Ba2CuS2Cl2 [I4/mmm] was studied in PBEsol, where its Allen–Dynes logarithmic average frequency equals 14.5 meV and its λ⟨ω²⟩ equals 134 meV². Tl2HgSnS4 [No. 121] was studied in r2SCAN+rVV10, where its electron density-of-states effective mass equals 0.59 m0, its electron effective mass in the lightest direction equals 0.45 m0, its effective electron mass mn* in the direction of largest mass equals 0.67 m0, its interband spacing to the next-higher band at the electron band edge equals 1.31 eV, its DOS effective mass md* for holes equals 0.71 m0 and its minimum eigenvalue of the hole effective-mass tensor equals 0.48 m0. AcPdAu [No. 194] was studied in r²SCAN, where its minimum over directions of the r2SCAN phonon-limited resistivity ρ at 300 K equals 25.92 uOhm cm, its resistivity ratio of the least conductive to the most conductive direction at the r2SCAN level equals 1.82, its phonon contribution to the resistivity at 77 K (Ziman formula, r2SCAN meta-GGA) equals 7.23 uOhm cm, its r2SCAN phonon-limited TCR at 300 K equals 0.338 % per K, its Drude relaxation time at 300 K equals 8.3 fs and its intraband plasma energy at the r2SCAN level equals 4.39 eV. Within r²SCAN, HfTe [No. 187] is found to have a net magnetization of 0.00 μ_B/atom. GeF3 [P21] was studied in r²SCAN, where its D_calc equals 3.71 g/cm3, its ΔE vs. competing phases equals 3 meV/atom and its cohesive energy Ec equals 4.06 eV/atom. TcF3 [No. 167] was studied in r²SCAN, where its highest magnetic moment on any atom equals 1.24 μ_B and its absolute spin polarisation at the Fermi level equals 0.0 %. Within a relaxation time of 10 fs in r2SCAN with spin-orbit coupling, 1T-Sc2CCl2 [No. 164] (temperature: 600, doping: 21) is found to have an n-type PF_max (600 K, τ = 10 fs) of 46.1 μW/(cm K²) and a peak thermoelectric power factor (PF) for holes at 600 K with a constant relaxation time of 10 fs of 30.3 μW/(cm K²). Within r2SCAN+U, MnF4 [No. 33] is found to have a V/N of 20.7 Å3/atom. TlCrSnS4 [No. 10] was studied in r2SCAN+rVV10, where its V/N equals 23.9 Å3/atom. huntite-type LuAl3(BO3)4 (temperature: 300) was studied in r²SCAN, where its highest principal lattice thermal conductivity (LTC) at 300 K from an r2SCAN phonon BTE calculation equals 10.15 W m⁻¹ K⁻¹, its isotope-pure κph at T = 300 K, averaged over directions (BTE, r2SCAN) equals 9.77 W m⁻¹ K⁻¹, its r2SCAN BTE 4ph share of heat-carrying phonon scattering at T = 300 K equals 6 %, its mean free path above which phonons carry half of the heat at 300 K (Boltzmann transport, r²SCAN) equals 19.4 nm, its phononic thermal conductivity κph parallel to the crystallographic a axis at 300 K from the BTE at the r2SCAN level equals 9.50 W m⁻¹ K⁻¹ and its BTE-calculated b-direction phonon thermal conductivity κph at 300 K in r2SCAN equals 9.50 W m⁻¹ K⁻¹. Within r²SCAN, LiTbW2O8 [No. 1] is found to have a D_calc of 7.53 g/cm3. Within PBE, for the best-conducting or the mean polarisation, BaCd3In2 [No. 191] (wavelength: 633, thickness: 10) is found to have an energy of the lowest-lying plasmon mode for the most conducting or the mean polarization of 8.33 eV. PdO2 [No. 58] (temperature: 300) was studied in Boltzmann equation in r2SCAN, where its isotropic average of the lattice thermal conductivity tensor at 300 K (Boltzmann transport, r2SCAN meta-GGA) equals 98.12 W m⁻¹ K⁻¹. TaNi2 [I4/mmm] (wavelength: 633, thickness: 10) was studied in PBE, from the optical spectrum, where its Drude plasma frequency equals 4.12 eV. Within r²SCAN, Os2TiGe [No. 225] is found to have a heat of formation of -0.43 eV/atom. Within r2SCAN+rVV10, HfSe2 [No. 160] (nonmagnetic calculation) is found to have a V/N of 25.1 Å3/atom. Na2TiO3 [No. 15] was studied in the Bethe-Salpeter equation (on r2SCAN's bands), where its total oscillator strength of the lowest bright exciton equals 0.12 per nm³, its exciton singlet–triplet splitting equals 76.4 meV, its lowest bright exciton oscillator strength for optimally polarised light equals 0.4 per nm³, its BSE-calculated electron–hole binding energy of the lowest-lying spin-singlet exciton equals 1.387 eV, its first bright exciton energy above S1 equals 109 meV and its energy of the first non-dark singlet exciton relative to the lowest singlet equals 44 meV. Rb2CaH4 [No. 139] was studied in r2SCAN+rVV10, where its theoretical minimum vertical gap between the valence and conduction bands equals 3.72 eV. Within r2SCAN+rVV10, SrCo2BP [No. 107] is found to have a D_calc of 5.60 g/cm3, a cohesive energy Ec of 4.93 eV/atom and a Fermi-level density of states of 0.315 per eV per atom. TlOCl [Pmmn] was studied in r²SCAN, where its electron effective mass m* equals 0.28 m0. Within r2SCAN+rVV10, Rb2HfPdAs2 [No. 115] is found to have a net magnetization of 0.00 μ_B/atom. Within r2SCAN+D4, LiI3 [No. 190] is found to have a net magnetization of 0.00 μ_B/atom. NaCa2N [No. 194] was studied in r²SCAN (remark: relaxed again to a volume 9% larger than its try's), where its electron-phonon resistivity at 300 K equals 7.7 uOhm cm. Within HSE06, SbAs3S6 [No. 2] is found to have a theoretical energy gap of 2.57 eV. Within r²SCAN, LuTcB4 [Pmma] is found to have a D_calc of 9.04 g/cm3, a ΔE vs. competing phases of 256 meV/atom, a cohesive energy Ec of 6.31 eV/atom and a Fermi-level density of states of 0.32 per eV per atom. PtTl [P6/mmm] was studied in r²SCAN, where its net magnetization equals 0.00 μ_B/atom. Li4Sr3Si2N6 [No. 12] was studied in evGW0, where its theoretical energy gap equals 3.99 eV. Mg3Co2O6 [No. 12] was studied in r²SCAN, where its heat of formation equals -2.19 eV/atom. MoRu2B5 [No. 187] was studied in r²SCAN, where its V/N equals 9.4 Å3/atom. Sc2CrO6 [No. 15] was studied in r²SCAN, where its heat of formation equals -2.83 eV/atom. Within PBEsol, TlPaO4 [R-3m] is found to have a heat of formation of -2.40 eV/atom. Within r²SCAN, Sr3PbO4 [R3m] is found to have a heat of formation of -2.53 eV/atom.